DFT results

rev-vdW-DF2 gives Ga4In2Te3SSe2 (Cm, monoclinic) a hole effective mass (harmonic mean over directions) of 0.705 m₀ and an enthalpy of mixing ΔH_mix from the Cm end members InGa2Te2Se and InGa2S2Se of 14.26 meV per atom. optB88-vdW gives the Ga2Mg (0001) surface (P63/mmc, hexagonal) (3.4 Å slab) an electron work function of 4.07 eV. PBEsol+DMFT predicts that Mo2SrSi2C (P4/mmm, tetragonal) has a largest local d moment surviving at long times in the paramagnet of 0.180 Bohr magnetons and a largest instantaneous d-shell magnetic moment of 1.725 Bohr magnetons. GGA-PBEsol predicts that the Ga4In2As3Sb3 (10-10) surface (P31m, trigonal) (6.4 Å slab) has an electron affinity χ of 4.45 eV. r²SCAN+SOC gives Zr3Ta3Al2C4 (P3m1) a near-Fermi-level density of states (DOS, window half-width ≈ 0.4 eV) of 0.301 states/eV per atom. MACE-MPA-0 (machine-learned potential) gives Ag_In in B1 InAs (1/16 substitution) (remark: doubtful) a substitution energy of 0.75 eV. r²SCAN predicts that the MgBa3Ge2 (010) surface (Ibam, orthorhombic) (23.0 Å slab) has an ionization energy of 1.96 eV. GGA-PBEsol predicts that In3Te (R-3m, rhombohedral) has an average volume per atom of 28.4 Å3/atom.